formula & space group & system & experimental value & method & remark & surface energy γ [J m-2] \\
\hline
ordered Cd$_{0.5}$Zn$_{0.5}$Te(110) surface & No. 122 & slab thickness = 8.9 Å & - & PBE+D2 & doubtful: it includes the strain energy of another functional's geometry & 0.35 \\
cadmium germanium nitride(11$\bar{2}$0) surface & No. 156 & slab thickness = 4.9 Å & - & DFT-PBEsol & - & 0.93 \\
ZrWN$_2$(11$\bar{2}$0) surface & No. 187 & slab thickness = 7.3 Å & - & DFT-r2SCAN & doubtful: it includes the strain energy of another functional's geometry & 1.01 \\
In$_3$P$_2$As(100) surface & No. 119 & slab thickness = 8.5 Å & - & PBE+D3(BJ) & doubtful: it includes the strain energy of another functional's geometry & 0.73 \\
Ba$_2$LaNbO$_6$(010) surface & No. 12 & slab thickness = 6.1 Å & - & SevenNet-l3i5 (machine-learned potential) & - & 0.77 \\
Ir$_4$Pt(110) surface & No. 87 & slab thickness = 8.6 Å & - & DFT (LDA) & doubtful: it includes the strain energy of another functional's geometry & 3.78 \\
ordered Ge$_{0.5}$Si$_{0.5}$O$_2$(010) surface & No. 65 & slab thickness = 12.4 Å & - & rigid-ion Morse (force field) & - & 1.85 \\
sodium lanthanum oxide(110) surface & No. 141 & slab thickness = 5.1 Å & - & PBE+D3 & doubtful: it includes the strain energy of another functional's geometry & 1.59 \\
In$_2$NP(11$\bar{2}$0) surface & No. 156 & slab thickness = 3.9 Å & - & DFT-PBE & - & 0.35 \\
Ga$_3$AlAs$_2$Bi$_2$(010) surface & No. 8 & slab thickness = 6.5 Å & - & PET-MAD-S 1.6+D3(BJ) (machine-learned potential) & - & 0.63 \\
B2 PtAl & Pm-3m & (110) surface, 8.7 Å film & - & MEAM (force field) & - & 1.86 \\
molybdenum monophosphide(11$\bar{2}$0) surface & No. 187 & slab thickness = 11.3 Å & - & PET-OMat-S (machine-learned potential) & - & 2.29 \\
4H-Au & P63/mmc & (0001) surface, 7.2 Å film & Au (Fm-3m): mean surface energy 1.4 J/m² (solid-vapor) & MACE-MPA-0 (machine-learned potential) & - & 0.67 \\
RhCuAl$_2$(110) surface & No. 123 & slab thickness = 4.2 Å & - & RPBE & doubtful: it includes the strain energy of another functional's geometry & 1.39 \\
ordered Ga$_{0.5}$Al$_{0.5}$N(110) surface & No. 123 & slab thickness = 6.2 Å & - & DFT-PBEsol & - & 1.24 \\
rock salt lutetium monoselenide(110) surface & - & slab thickness = 5.9 Å & - & DFT-PBEsol & - & 0.96 \\
MoSi2-type FeAl2 & I4/mmm & (110) surface, 10.5 Å film & - & DFT-PBE & doubtful: it includes the strain energy of another functional's geometry & 1.88 \\
Zn$_2$Al$_3$(001) surface & No. 12 & slab thickness = 11.9 Å & - & DFT-PBEsol & - & 1.09 \\
ordered Zr$_{0.5}$Ti$_{0.5}$O$_2$(100) surface & No. 5 & slab thickness = 7.3 Å & - & SevenNet-l3i5+D3(BJ) (machine-learned potential) & - & 1.09 \\
layered LiTiO$_2$(11$\bar{2}$0) surface & - & slab thickness = 5.8 Å & - & MACE-MPA-0 (machine-learned potential) & - & 1.20 \\
FeCoPd(100) surface & No. 107 & slab thickness = 7.0 Å & - & DFT-PBE & - & 1.90 \\
CoNiAl$_2$(100) surface & No. 51 & slab thickness = 4.0 Å & - & PET-OMat-S (machine-learned potential) & - & 1.80 \\
Y$_4$AgHg$_2$In(11$\bar{2}$0) surface & No. 166 & slab thickness = 10.3 Å & - & DFT-r2SCAN & - & 1.00 \\
CoPt$_2$Cu(110) surface & No. 47 & slab thickness = 6.5 Å & - & DFT-r2SCAN & doubtful: it includes the strain energy of another functional's geometry & 1.73 \\